Calculated properties

Crystal; Space group; Theory; Energy below which phonons contribute half of the electrical resistivity at 77 K [meV]
cubic Sn2Ca6ON; No. 225; PBEsol with spin–orbit coupling; 12
orthorhombic V2B3; No. 63; DFT-r2SCAN; 34
cubic IrLaSi; No. 198; PBEsol with spin–orbit coupling; 7.7
orthorhombic Zn3LaGe; No. 63; DFT-r2SCAN; 10
monoclinic Ni5Ge3; No. 15; DFT-PBEsol; 10
LaAuAl3; I4mm; DFT-r2SCAN; 11
tetragonal Sc2BaSb2O; No. 123; DFT-r2SCAN; 14
tetragonal Zn3Pd2Ni; No. 123; DFT-r2SCAN; 12
tetragonal In8NiY2; No. 123; DFT-r2SCAN; 11
Y2Cu2Te; P-6m2; DFT-r2SCAN; 9.8
orthorhombic AlAuCa; No. 62; PBEsol with spin–orbit coupling; 8.8
hexagonal Sn3Zr5B; No. 193; DFT-r2SCAN; 12
inverse perovskite InLa3N; -; DFT-r2SCAN; 11
hexagonal Ni3Sc2Si; No. 194; DFT-r2SCAN; 20
A15 SnTa3; -; PBEsol with spin–orbit coupling; 9.4
Ti4GeSi3; P21/m; DFT-r2SCAN; 22